optB88-vdW//rev-vdW-DF2 predicts that CH3CHI coadsorbed with acac on Ru(0001) (acac preadsorbed at 2.5 nm⁻²) (1.59 nm² cell, acac: acetylacetonate) (remark: the same calculation in rev-vdW-DF2 missed its lab check on clean surfaces; the clean surface's cell may differ in width) has a change in adsorption energy from the clean surface (positive if weaker) of -0.92 eV. RPBE//rev-vdW-DF2 predicts that AlH(CH3)2 on CH3CH(CH3)O-covered, Al-terminated Al3Ti(110) (CH3CH(CH3)O coverage 3.6 nm⁻²) (in-plane cell area 1.4 nm²) (remark: the same calculation in rev-vdW-DF2 missed its lab check on clean surfaces; the layer rearranges into a higher form than its reference, and a lower one may exist; an adsorbed state may be short-lived; it binds differently on the clean surface) has a change in adsorption energy from the clean surface (positive if weaker) of 1.16 eV. RPBE//rev-vdW-DF2 predicts that TaI5 adsorbed on Al-terminated Al3Ta(110) precovered with 5.7 I per nm² (1.4 nm² cell) (remark: the same calculation in rev-vdW-DF2 missed its lab check on clean surfaces; an adsorbed state may be short-lived; it binds differently on the clean surface) has a change in adsorption energy from the clean surface (positive if weaker) of 1.51 eV. rev-vdW-DF2 gives Si3H8 on Si-terminated TaSi2(10-12) with 7.9 Cl atoms per nm² preadsorbed (in-plane cell area 1.53 nm²) (remark: this method missed its lab check on clean surfaces; the surface itself rearranges; the layer rearranges into a lower form than its reference; an adsorbed state may be short-lived; it may split as it lands; may include a further rebuilding of the surface; the clean surface was searched harder than the layer; it binds differently on the clean surface) a change in adsorption energy from the clean surface (positive if weaker) of 0.74 eV. RPBE//rev-vdW-DF2 gives H* on Mo(321) precovered with 1.8 PhEt/nm² (1.67 nm² cell, PhEt: ethylbenzene) (remark: the same calculation in rev-vdW-DF2 missed its lab check on clean surfaces; the clean surface's cell may differ in width) a change in adsorption energy from the clean surface (positive if weaker) of 0.32 eV. RPBE//rev-vdW-DF2 predicts that SiH3CH3 adsorbed on Co/Si-terminated CoSi(100) precovered with 1.3 iPr-amd per nm² (1.56 nm² cell, iPr-amd: N,N'-diisopropylacetamidinate) (remark: the same calculation in rev-vdW-DF2 missed its lab check on clean surfaces; it may split as it lands; the clean surface's cell may differ in width) has a change in adsorption energy from the clean surface (positive if weaker) of 0.50 eV. r²SCAN+rVV10//rev-vdW-DF2 gives Rh(CH2CHCH2)(CO) adsorbed on Si-terminated MnP-type RhSi(011) (axes b < a < c) precovered with 6.3 Cl per nm² (in-plane cell area 1.58 nm²) (remark: the same calculation in rev-vdW-DF2 missed its lab check on clean surfaces; it binds differently on the clean surface) a change in adsorption energy from the clean surface (positive if weaker) of 0.44 eV. RPBE//rev-vdW-DF2 gives HI adsorbed on a (111) rhodium surface already carrying 1.9 ethylcyclopentadienyl ligands per square nanometer (in-plane cell area 1.57 nm²) (remark: the same calculation in rev-vdW-DF2 missed its lab check on clean surfaces; an adsorbed state may be short-lived; the clean surface was searched harder than the layer; the clean surface's cell may differ in width) a change in adsorption energy from the clean surface (positive if weaker) of 0.33 eV. r²SCAN+rVV10//rev-vdW-DF2 gives Al(CH3)3 adsorbed on Al/Ir-terminated IrAl(110) precovered with 7.8 Cl per nm² (1.02 nm² cell) (remark: the same calculation in rev-vdW-DF2 missed its lab check on clean surfaces; the layer rearranges into a higher form than its reference, and a lower one may exist; it may split as it lands; a bond is so stretched that an adsorbate may be little more than its pieces; an adsorbed state may be short-lived; it binds differently on the clean surface) a change in adsorption energy from the clean surface (positive if weaker) of 0.94 eV. optB88-vdW//rev-vdW-DF2 predicts that atomic H adsorbed on Si-terminated CoSi2(111) precovered with 2.7 Me-amd per nm² (1.49 nm² cell, Me-amd: N,N'-dimethylacetamidinate) (remark: the same calculation in rev-vdW-DF2 missed its lab check on clean surfaces; the layer rearranges into a lower form than its reference; the clean surface's cell may differ in width) has a change in adsorption energy from the clean surface (positive if weaker) of 0.05 eV. rev-vdW-DF2 predicts that AlH(CH3)2 adsorbed on Al-terminated γ-TiAl(110) precovered with 7.3 I per nm² (in-plane cell area 1.37 nm²) (remark: this method missed its lab check on clean surfaces; the surface itself rearranges; the layer rearranges into a lower form than its reference; an adsorbed state may be short-lived; the layer has a lower arrangement that the search missed; the search may have missed a lower arrangement of the layer; may include a further rebuilding of the surface; it binds differently on the clean surface) has a change in adsorption energy from the clean surface (positive if weaker) of 0.52 eV. RPBE//rev-vdW-DF2 gives SiHCl2 adsorbed on Si-terminated IrSi(011) (axes b < a < c) precovered with 2.5 CH2CHCH2 per nm² (in-plane cell area 1.57 nm²) (remark: the same calculation in rev-vdW-DF2 missed its lab check on clean surfaces; an adsorbed state may be short-lived) a change in adsorption energy from the clean surface (positive if weaker) of 0.95 eV. RPBE//rev-vdW-DF2 predicts that SiH3N(CH3)2 adsorbed on the Ni/Si-terminated (111) surface of NiSi precovered with 1.3 iPr-amd per nm² (1.54 nm² cell, iPr-amd: N,N'-diisopropylacetamidinate) (remark: the same calculation in rev-vdW-DF2 missed its lab check on clean surfaces; an adsorbed state may be short-lived; it may split as it lands; the clean surface's cell may differ in width) has a change in adsorption energy from the clean surface (positive if weaker) of 1.22 eV. r²SCAN+rVV10//rev-vdW-DF2 gives Al(C2H5)3* on Al/Rh-terminated RhAl(110) precovered with 9.9 F*/nm² (in-plane cell area 1.01 nm²) (remark: the same calculation in rev-vdW-DF2 missed its lab check on clean surfaces; the surface itself rearranges; the layer rearranges into a lower form than its reference; it may split as it lands; the layer has a lower arrangement that the search missed; the search may have missed a lower arrangement of the layer; may include a further rebuilding of the surface; it binds differently on the clean surface) a change in adsorption energy from the clean surface (positive if weaker) of -0.62 eV. r²SCAN+rVV10//rev-vdW-DF2 gives Si2Cl6 on Si-terminated NiSi2(111) with 15.6 Ni atoms per nm² preadsorbed (in-plane cell area 1.15 nm²) (remark: the same calculation in rev-vdW-DF2 missed its lab check on clean surfaces; it binds differently on the clean surface) a change in adsorption energy from the clean surface (positive if weaker) of -0.80 eV. RPBE//rev-vdW-DF2 gives C2H5 adsorbate on Ir(111) predosed with 1.9 hfac per square nanometre (1.61 nm² cell, hfac: hexafluoroacetylacetonate) (remark: the same calculation in rev-vdW-DF2 missed its lab check on clean surfaces; the clean surface's cell may differ in width) a change in adsorption energy from the clean surface (positive if weaker) of 0.34 eV. rev-vdW-DF2 gives SiH2CH3* on Si-terminated tetragonal WSi2(112) with Cl* preadsorbed at 8.0 nm⁻² (in-plane cell area 1.24 nm²) (remark: this method missed its lab check on clean surfaces; the surface itself rearranges; the layer rearranges into a higher form than its reference, and a lower one may exist; an adsorbed state may be short-lived; the layer has a lower arrangement that the search missed; may include a further rebuilding of the surface) a change in adsorption energy from the clean surface (positive if weaker) of 0.72 eV. RPBE//rev-vdW-DF2 gives Al(CH3)3 adsorbed on Al-terminated RuAl(100) precovered with 2.5 Me-amd per nm² (1.61 nm² cell, Me-amd: N,N'-dimethylacetamidinate) (remark: the same calculation in rev-vdW-DF2 missed its lab check on clean surfaces; the clean surface's cell may differ in width) a change in adsorption energy from the clean surface (positive if weaker) of 1.59 eV. rev-vdW-DF2 gives MoF6 adsorbed on Si-terminated tetragonal MoSi2(112) precovered with 14.5 F per nm² (1.24 nm² cell) (remark: this method missed its lab check on clean surfaces; the surface itself rearranges; the layer rearranges into a lower form than its reference; it may split as it lands; a ligand has nearly left the adsorbed molecule; the layer has a lower arrangement that the search missed; may include a further rebuilding of the surface) a change in adsorption energy from the clean surface (positive if weaker) of 1.93 eV. r²SCAN+rVV10//rev-vdW-DF2 gives MoI4 on Si-terminated Mo3Si(110) with 14.8 H atoms per nm² preadsorbed (in-plane cell area 1.35 nm²) (remark: the same calculation in rev-vdW-DF2 missed its lab check on clean surfaces; the layer rearranges into a higher form than its reference, and a lower one may exist; an adsorbed state may be short-lived; it may split as it lands) a change in adsorption energy from the clean surface (positive if weaker) of 0.47 eV. optB88-vdW//rev-vdW-DF2 predicts that RuF5 adsorbed on Ru/Si-terminated CsCl-type RuSi(110) precovered with 7.2 CH3 per nm² (in-plane cell area 0.97 nm²) (remark: the same calculation in rev-vdW-DF2 missed its lab check on clean surfaces; the surface itself rearranges; the layer rearranges into a higher form than its reference, and a lower one may exist; an adsorbed state may be short-lived) has a change in adsorption energy from the clean surface (positive if weaker) of 1.72 eV. optB88-vdW//rev-vdW-DF2 gives SiH2I2 adsorbate on the Si-terminated (011) surface of PtSi (axis setting b < a < c) precovered with 6.3 I atoms per nm² (in-plane cell area 1.58 nm²) (remark: the same calculation in rev-vdW-DF2 missed its lab check on clean surfaces; the surface itself rearranges; it binds differently on the clean surface) a change in adsorption energy from the clean surface (positive if weaker) of 0.15 eV. optB88-vdW//rev-vdW-DF2 predicts that Al(CH3CH(CH2)CH3)3 adsorbed on Al/Ni-terminated NiAl(110) precovered with 1.8 acac per nm² (1.64 nm² cell, acac: acetylacetonate) (remark: the same calculation in rev-vdW-DF2 missed its lab check on clean surfaces; an adsorbed state may be short-lived) has a change in adsorption energy from the clean surface (positive if weaker) of -0.16 eV.